First-principles data

gas-phase dissociative electron attachment e⁻ + SiCl3(OMe) → SiCl3 + OCH3⁻ by CCSD(T)//ωB97X-D3(BJ) (remark: not checked against measurements) → 0 K thermochemical limit for the reaction 3.59 eV
an As dangling bond (backed by one As, one Ga and one In) near the interface of Al2O3 on As-terminated In0.5Ga0.5As(001), 1.4 Å into the In0.5Ga0.5As from interface 2, the lower As-terminated (001) face of In0.5Ga0.5As against Al2O3, total charge 0, reaction: As• + NH3 → As-NH2 + H by RPBE + transition-state theory with a kT/h prefactor (remark: one path at one site in one model; the bonds that change differ from those named; the released atom ends up bonded, not free; not checked against measurements) → log10 of the zero-point-energy-corrected forward reaction frequency in Hz (s⁻¹) at 125 °C 3.8, log10 of the zero-point-energy-corrected forward reaction frequency in Hz (s⁻¹) at 400 °C 7.8
YAG (Al$_{5}$Y$_{3}$O$_{12}$), point defect Na$_\text{Y}$, μ$_{i}$ = μ$_{i}$(pure element) for every species by rev-vdW-DF2 with HSE06 band edges (remark: not checked against measurements) → defect formation energy at mid-gap 6.40 eV, preferred defect charge q with the electron chemical potential at mid-gap -2 e
YF3(010), reaction Y* + F* + HCl(g) → YCl* + HF(g) at a top Y atom (originally bonded to 8 F), 1.66 nm² cell by HSE06-D3(BJ)//r²SCAN+rVV10 (remark: not checked against measurements) → reaction energy for uptake of the ligand 0.00 eV
parallel bilayer of InSe in AbbA AbbA stacking, with -4% biaxial strain applied, stacking notation starts at the bottom, capitals mark anions by r²SCAN+rVV10 (remark: not checked against measurements) → relative stacking energy (AbbA BccB set to zero) 70.64 meV per unit cell, spacing of the atomic planes bounding the van der Waals gap 3.842 Å
a-HfO$_{2}$ slab with 6.7 surface OH per nm², bis(cyclopentadienyl)dimethylhafnium adsorbed on a full inhibitor layer of (dimethylamino)trimethylsilane (bound by SiMe3(NMe2) + H* → SiC3H9* + C2H7N; 2.5 per nm²), surface cell area 1.19 nm², p = 10 Pa by transition-state theory on HSE06-D3(BJ)//r²SCAN+rVV10 (remark: not checked against measurements; one patch of a glass that a learned potential made; with estimated vibrations) → log10 of the fractional coverage of physisorbed or chemisorbed intact molecules in equilibrium with the gas at 250 °C, not counting reactions -6.4
NH$_{2}$/NH-terminated amorphous Si$_{3}$N$_{4}$ (4.3 NH$_{2}$/nm², 4.3 NH/nm²), reaction MoOF4 → MoOF3* + F* at a full inhibitor layer of acetic acid (bound by AcOH + NH2* → C2H3O2* + NH3; 4.3 per nm²), supercell area of 1.16 nm² by rev-vdW-DF2//r²SCAN+rVV10 (remark: not checked against measurements; its edge-sharing tetrahedra may be unusually reactive; one patch of a glass that a learned potential made; other bonds change too; the slab has a lower form) → E(adsorbed products) − E(separated reactants) -1.15 eV
N_O in amorphous In-Ga-Zn-O (In:Ga:Zn = 3:2:1) by r²SCAN (remark: a learned potential made the glass; not checked against measurements, and a related check on crystals missed; a single hole may be bound too weakly) → std. dev. of the charge-state transition level ε(+1/0) over sites 0.35 eV, std. dev. of the charge-state transition level ε(0/-1) over sites 0.31 eV, standard deviation of ε(+1/0) − E$_{VBM}$ across sites 0.33 eV, standard deviation of ε(0/-1) − E$_{VBM}$ across sites 0.31 eV
Ru(0001)/a-SiO$_{2}$/Ru(0001) MIM structure with 1.1 added oxygen atoms per nm², added F atom (bonded to 1 Si at 1.61 Å and 1 Ru at 2.42 Å with an angle of 113°; 2.4 Å into the amorphous SiO2 from the electrode's outer plane) at F on O's site (2.4 Å into the amorphous SiO2 from the electrode's outer plane) in a stack by r²SCAN (remark: one small model of the interface) → topological (Bader) charge of F in the ground state -0.88 e, electron gain on the core-hole atom in bands within about 1 eV of the Fermi level 0.00
Ir(111), with a quarter layer of O in fcc hollows (2×2), N atom (in C4H12NSi; bonded to 2 C and Si, and to Ir of the surface) of reacted SiMe3(NMe2) (split into C4H12NSi (on Ir and O) and CH3 (on O)), coverage 0.98 per nm² by RPBE ΔSCF on r²SCAN+rVV10 geometries (remark: its lab check passed, but had no case like this; other products may be lower) → N 1s BE (vs. E$_{F}$, one-point calibration to experiment) 399.32 eV
aqueous-phase Ge–H bond breaking by F⁻ attack on a GeH(GeH$_{3}$)(OH)–H cluster representing germanium, 3 additional explicit water molecules, 1 M etchant, associative mechanism by B3LYP-D4/C-PCM (remark: this method missed its lab check; rough, as its top isn't a saddle; ωB97M-V's barriers for Ge and SiGe are far above those from measured etch rates) → rise in G at 25 °C evaluated between the same two points as the ωB97M-V barrier 159.8 kJ mol⁻¹
clean surface of InGaZnO$_{4}$ in the amorphous phase, surface Ga atom (bonded to 3 O, and to C of the adsorbate; 1.8 Å below the adsorbate-free surface's top heavy atom) beside intact adsorbed CO, surface coverage 0.86 nm⁻² by r²SCAN+rVV10 (remark: one small patch, and a learned potential made the glass; a bond of the surface opens) → shortest Ga–O bond length 1.84 Å, longest Ga–O bond length 1.93 Å, Ga–C bond length to the adsorbate 2.03 Å
Ge DB backed by three Ge atoms near the Ge(001)/GeO$_{2}$ interface, 0.9 Å into the Ge from interface 1, total charge 0, reaction: Ge• + HF → Ge-F + H by HISS (remark: one path at one site in one model; a route with other bond changes is lower; more than one step, with one saddle converged; not checked against measurements) → ΔE$_{TS}$ vs. DB⁰ + HF(g) 1.66 eV
amorphous In$_{2}$O$_{3}$ containing an H_i defect, q = -1, H–In = 1.90 and 2.03 Å, nearest O at 2.45 Å from H by r²SCAN (remark: a learned potential made the glass; this method's wavenumbers just missed their lab check) → ω$_{max}$ of H (harmonic) 1399 cm⁻¹, Bader charge of H -0.48 e
BAs (F$\bar{4}$3m), glide on (111) with slip vector 1/6[11$\bar{2}$], glide-set plane, 2% in-plane biaxial compression by LDA on r²SCAN geometries (remark: not checked against measurements) → γ$_{us}$ (normal relaxation only) 2623 mJ/m², γ-surface energy at the full slip vector, atoms relaxed only perpendicular to the slip plane -18.4 mJ/m²
reaction Rh(EtCp)(chd)(g) + 2 HCHO(g) → Rh(s) + C6H6(g) + 7/2 C2H2(g) + 2 CO(g) + 4 H2(g), chd: 1,3-cyclohexadiene by RPBE//rev-vdW-DF2 (remark: this method missed its lab check, putting depositions too far uphill) → ΔE$_{elec}$ of reaction 8.12 eV, Δ$_{r}$G at 200 °C, p$_{i}$ = 1 bar for every gas 1.80 eV, Δ$_{r}$G at 300 °C, p$_{i}$ = 1 bar for every gas 0.72 eV, Δ$_{r}$G at 400 °C, p$_{i}$ = 1 bar for every gas -0.38 eV
H-terminated Si(100)-(2×1), one H per dimer atom, etch step (*Si)2(*SiH)SiH + F2(g) → (*Si)2SiHF + *SiHF (F2 breaking the Si-Si dimer bond; doped with P; P in place of a subsurface Si, two bonds from the site), cell area 1.18 nm² by r²SCAN+rVV10 → zero-point energy correction to the reaction energy, from separated reactants to product 0.09 eV
AlPt (P2$_{1}$3), free-standing [111] NW (diameter 1.46 nm), wire stoichiometry Al$_{49}$Pt$_{49}$, 98 atoms in the 1D unit cell by PBEsol on rescaled r²SCAN geometries → density of states at the Fermi level 0.408 states/(eV atom)
wz-GaN with a cation-site Gd concentration of 16.7%, (0001) thin film under +1% biaxial strain, one quasirandom Ga$_{40}$Gd$_{8}$N$_{48}$ supercell, monodomain state by r²SCAN (remark: the same calculation in r2SCAN+rVV10 missed its lab check) → piezoelectric strain coefficient d$_{33}$,f of a clamped thin film, normal to the film plane 4.90 pm/V
monoclinic As$_{2}$Se$_{3}$, point defect Sb$_\text{Se}$, at the 4e position coordinated by 2 As atoms, mean bond length 2.45 Å, optimal growth conditions for incorporation, with Sb and Se chemical potentials of -0.38 and -0.23 eV referenced to the pure elements by r²SCAN+rVV10 with HSE06 band edges (remark: not checked against measurements) → formation energy at the VBM for charge state +3 0.67 eV, formation energy at the VBM for charge state +2 0.74 eV, formation energy at the VBM for charge state +1 0.77 eV, formation energy at the VBM for charge state 0 1.27 eV, formation energy at the VBM for charge state -1 2.29 eV, defect formation energy at mid-gap 1.27 eV
gas-phase dissociative ionization e⁻ + GeMe3(CH2tBu) → GeMe3 + CH2tBu⁺ (rearranged) + 2 e⁻ by ωB97M-V//ωB97X-D3(BJ) (remark: not checked against measurements) → 0 K thermochemical limit for the reaction 9.69 eV
SiO$_{2}$ (P3$_{1}$21), mode I cleavage on (0001), α-quartz type, cleaved between atomic layers 0.54 Å apart, both surfaces O-terminated by HSE06 on r²SCAN geometries (remark: not checked against measurements; may depend on the slab's thickness; the slab may have begun to change phase, so it may depend on the thickness) → Griffith work of fracture after relaxation in a 1×1 in-plane cell (both fracture surfaces together) 1.036 J/m2
oxygen vacancy in amorphous In–Ga–O (In:Ga = 1:1), averaged over O sites coordinated by 3 Ga by r²SCAN (remark: a learned potential made the glass; not checked against measurements) → ΔE vs the average O site for the +2 charge state 0.16 eV
dissociation step *CH$_{3}$CH(C)NC(CH$_{3}$)NCH(CH)CH$_{3}$ → *CH$_{3}$CH(C)NC(CH$_{3}$)N + *CH$_{3}$CHCH on the (0001) facet of Co by harmonic transition-state theory on rev-vdW-DF2 (remark: this method missed its lab check on barriers) → log10 of the forward rate constant in s⁻¹ at 200 °C 4.8, log10 of the forward rate constant in s⁻¹ at 300 °C 6.3, log10 of the forward rate constant in s⁻¹ at 400 °C 7.3, log10 of the reverse rate constant in s⁻¹ at 300 °C, per site at unit coverages 0.9
clean Ru(0001), reaction MoO2Cl2 → MoO2Cl2* (between the inhibitors) at a full inhibitor layer of trimethoxy(propyl)silane (bound by Si(nPr)(OMe)3 → SiC6H15O3* + ½ H2; 1.9 per nm²), surface cell area 1.57 nm², p = 10 Pa by transition-state theory on r²SCAN+rVV10 (remark: not checked against measurements; from a constrained structure, not a true saddle; the adsorbed precursor is ionized, so this holds only at about one per cell; the inhibitors move aside, over an unknown barrier; the top may be a constrained point on the way into the layer; with estimated vibrations) → log10 of the first-order pre-exponential factor for reaction of the adsorbed species in s⁻¹ at 400 °C 12.2, log10(k/s⁻¹) from the adsorbed state at 400 °C 8.7
silicon at the coherent interface between Rh(111) and Ru(0001), one solute per 0.75 nm² of interface, lattice-matched at 1:1 surface cells with a 0° twist, mismatch strain of -0.6% and -0.6% taken up by Ru by RPBE (remark: the same calculation in r2SCAN missed its lab check; an idealized interface, with no sites tried inside the Ru; the conductor would break within itself first) → Rice-Wang change in work of separation per solute atom, solute on the Ru fracture surface (negative if embrittling) 0.38 eV
amorphous In-Ga-Zn oxide (In:Ga:Zn = 2:3:1), O atom (bonded to 2 In, 1 Ga and 1 Zn; 3.98 Å from the defect) at interstitial H (charge -1; as a hydroxyl; nearest metals Ga at 2.3 Å, Ga at 2.4 Å, Ga at 2.5 Å, In at 2.5 Å and In at 2.8 Å) by r²SCAN (remark: such values missed their lab check; a learned potential made the glass; it may ionize in a larger cell; metals trap two of the electrons, and in HSE06 such forms are almost never as stable as charge +1) → C_Q(¹⁷O) -3.33 MHz, η$_{Q}$ 0.03
unimolecular gas-phase decomposition of Ga(OH) to Ga + OH by r²SCAN-D4//ωB97X-D3(BJ) (remark: not checked against measurements) → energy required to break the bond at T = 0 K 4.62 eV
reaction iPr-amd* → CH3CH(CH3)NCCH3* + CH3CH(CH3)N* on Al-terminated θ-CuAl2(001), iPr-amd: N,N'-diisopropylacetamidinate by RPBE//rev-vdW-DF2 (remark: not checked against measurements) → reaction energy with each species adsorbed separately -0.88 eV
non-crystalline In–Ga–Zn oxide with [In]:[Ga]:[Zn] = 4:1:1, O atom (bonded to 3 In and 1 Ga; 2.73 Å from the defect) at interstitial H (charge -1; as H on metal; nearest metals Zn at 1.6 Å, In at 1.8 Å, In at 3.0 Å, Ga at 3.2 Å and In at 3.2 Å) by LAK on r²SCAN geometries (remark: such values missed their lab check; a learned potential made the glass; usually not the lowest form at this charge) → C_Q(¹⁷O) 2.75 MHz
non-crystalline In–Ga–Zn oxide with [In]:[Ga]:[Zn] = 1:1:4, O atom (bonded to 1 In and 3 Zn; 3.95 Å from the defect) at an O vacancy (charge +2; the missing O was bonded to 1 In and 3 Zn; nearest metals Zn at 2.0 Å, Zn at 2.3 Å, In at 2.4 Å, Zn at 2.6 Å and Zn at 3.3 Å) by HSE06 on r²SCAN geometries (remark: such values missed their lab check; a learned potential made the glass) → C_Q(¹⁷O) -2.50 MHz
PdAl (P213), Al vacancy by RPBE (remark: the same calculation in r2SCAN missed its lab check on diffusion in compounds) → effective energy of formation of the defect at 300 °C, stoichiometric crystal 1.58 eV